Calculated properties

1. diamond-cubic germanium, N_Ge–V_Ge pair, at the measured lattice, charge -3, C3v symmetry: HSE06 hybrid DFT average N–Ge bond length (3 bonds of the defect N, 64-site supercell, single k-point) 1.954 Å